Computed values

Si dangling bond back-bonded to three Si atoms near the Al2O3/Si(001) interface, 0.9 Å into the Si from interface 1, the upper (001) face of Si against Al2O3, total charge -1, reaction: Si-H + H in a bond of the channel → bare Si + H2 by HSE06 + transition-state theory with a kT/h prefactor (remark: one path at one site in one model; the atom ends bonded to another, not bare; the bonds that change differ from those named; the products have a lower arrangement; this method missed its lab check) => log10 of the reverse-reaction rate per second with zero-point vibrational energy correction, 125 °C 0.0, log10 of the reverse-reaction rate per second with zero-point vibrational energy correction, 400 °C 5.5
Si dangling bond (backed by three O) with added O near the interface of SiO2 on Si(110), 4.3 Å from interface 2 on the amorphous SiO2 side by HISS (remark: one site in one model; the site was built around H, so may be tight; a lower structure may be missing; not checked against measurements) => energy change on passivation, with atoms exchanged with O2 molecules and the Fermi level at the centre of the silicon band gap (negative if energy is released) -2.55 eV, energy of passivation by H2O with release of H2 (exothermic if negative), Fermi level at mid-gap of silicon 0.21 eV
reactant complex of the gas-phase oxidative addition Rh(Me-amd)(CO)2 + Cl2 → Rh(Me-amd)Cl2(CO)2, singlet; Me-amd: N,N'-dimethylacetamidinate by PBE0-D3(BJ)//ωB97X-D3(BJ) (remark: not checked against measurements) => enthalpy relative to the separated reactants at 298 K -40.4 kJ/mol
tetragonal (P42/nmc) HfO2 with Sc on 3.12% of the cation sites and V on 3.12% of the cation sites, stress-free, one quasi-random Hf30ScVO64 cell by LDA (remark: not checked against measurements) => pseudocubic short-axis length 5.002 Å, bpc (apc ≤ bpc ≤ cpc) 5.004 Å, pseudocubic long-axis length 5.095 Å